gaseous GeH2Cl2, name: dichlorogermane / CCSD(T)//ωB97X-D3(BJ) / vertical ionization potential 11.59 eV
gaseous SnH3(OSiMe3), name: trihydrido(trimethylsiloxo)tin / B2GP-PLYP-D3(BJ)//ωB97X-D3(BJ) (remark: not checked against measurements) / vertical ionization potential 9.89 eV / adiabatic ionisation potential (AIP) 8.83 eV / AEA 0.07 eV / vertical detachment energy (VDE) of the anion 1.88 eV